## RhPdSb4 (space group P2_1/c, monoclinic)
r2SCAN meta-GGA results
mean Bader atomic volume of rhodium: 19.5 Å³
mean Bader atomic volume of palladium: 20.1 Å³
mean Bader atomic volume of antimony: 24.1 Å³